Computed values

| formula | case | functional | remark | pseudocubic lattice parameter, shortest axis [Å] | intermediate pseudocubic lattice constant [Å] | maximum pseudocubic lattice parameter [Å] |
|---|---|---|---|---|---|---|
| tetragonal (P42/nmc) ZrO2 with Gd on 6.25% of the cation sites and compensating vacancies on 1.56% of the O sites | clamped to the polar phase's (111) plane at -1% biaxial strain, in its own lowest orientation, one quasi-random Zr30Gd2O63 cell | DFT (r2SCAN) | not checked against measurements | 5.099 | 5.111 | 5.217 |
| Sr:HfO2 in the antipolar Pbca phase, 3.12 cation% Sr, with compensating V_O on 1.56% of O sites | in-plane lattice fixed to the polar phase's (111) plane at 0% biaxial strain, most stable orientation of this phase, one Hf31SrO63 special quasirandom structure | r²SCAN+rVV10 | not checked against measurements | 5.013 | 5.073 | 5.240 |
| tetragonal (P42/nmc) HfO2 with Mg on 3.12% of the cation sites and compensating vacancies on 1.56% of the O sites | clamped to the polar phase's (001) plane at 0% biaxial strain, in its own lowest orientation, one quasi-random Hf31MgO63 cell | r²SCAN+rVV10 | not checked against measurements; the tetragonal cell is distorted, and is tetragonal only on average | 5.015 | 5.078 | 5.223 |
| t-ZrO2:Y (P42/nmc) with 6.25% Y on the cation sublattice and 1.56% charge-compensating V_O on the O sublattice | in-plane lattice fixed to the polar phase's (001) plane at -1% biaxial strain, most stable orientation of this phase, one Zr30Y2O63 special quasirandom structure | DFT (PBEsol) | not checked against measurements | 5.015 | 5.101 | 5.213 |
| Mg:ZrO2 in the antipolar Pbca phase, 3.12 cation% Mg, with compensating V_O on 1.56% of O sites | in-plane lattice fixed to the polar phase's (111) plane at +2% biaxial strain, most stable orientation of this phase, one Zr31MgO63 special quasirandom structure | DFT (r2SCAN) | not checked against measurements | 5.100 | 5.141 | 5.319 |
| cerium-substituted HfO2 in the antipolar Pbca structure with a dopant cation fraction of 12.5% and plane-by-plane filling of contiguous cation planes normal to the polar cell's b axis | Hf28Ce4O64 supercell, zero stress | DFT (r2SCAN) | - | 5.073 | 5.118 | 5.264 |
| t-phase ZrO2 (space group P42/nmc) with 3.12 cation% In and 3.12 cation% Ta | zero stress, one Zr30InTaO64 special quasirandom structure (SQS) | DFT-LDA | not checked against measurements | 5.031 | 5.032 | 5.120 |
| antipolar orthorhombic Pbca HfO2 with an uncompensated oxygen-vacancy concentration of 1.56% of O sites | Hf32O63 supercell, zero stress | DFT-LDA | not checked against measurements | 4.947 | 4.992 | 5.176 |
| tetragonal P42/nmc ZrO2 containing 12.5 substitutional Ge atoms per 100 cation sites (dopants successively filling adjacent cation sheets normal to the polar phase's [100] direction) | Zr28Ge4O64 supercell, zero stress | r²SCAN+rVV10 | not checked against measurements | 5.076 | 5.078 | 5.170 |
| monoclinic (P21/c) HfO2 with Y on 12.5% of the cation sites and compensating vacancies on 3.12% of the O sites, with the dopants filling adjacent cation planes in turn, normal to the polar phase's a axis | Hf28Y4O62 supercell, zero stress | r²SCAN+rVV10 | - | 5.145 | 5.189 | 5.307 |
| t-Hf0.5Zr0.5O2:Lu (P42/nmc) with 6.25% Lu on the cation sublattice and 1.56% charge-compensating V_O on the O sublattice | in-plane lattice fixed to the polar phase's (001) plane at -2% biaxial strain, most stable orientation of this phase, one Hf15Zr15Lu2O63 special quasirandom structure | DFT-LDA | not checked against measurements | 4.907 | 5.066 | 5.097 |
| antipolar orthorhombic (Pbca) HfO2 | clamped to the polar phase's (011) plane at -3% biaxial strain, in its own lowest orientation | DFT (r2SCAN) | not checked against measurements | 5.013 | 5.047 | 5.089 |